Calculated properties

Task: estimate the HSE12s result for neutral Ta on the Nb site (TaNb) (site 4 of 5) in TaNb$_{14}$Rh intermetallic (P4/mmm, no. 123) (32-atom cell).
Answer: density of states N(E) averaged over approximately E$_{F}$ ± 0.4 eV 1.002 states/eV per atom